ThCu2P2 [P-3m1] by r²SCAN -> E_f -0.88 eV/atom